Simulation summary

Crystal & Symmetry & Theory & Calculated electronic band gap [eV] & measured \\
\hline
3C-SiC & F-43m & GW (G0W0@PBE) & 2.14 & band gap 2.2 eV (β (cubic, diamond-type)) \\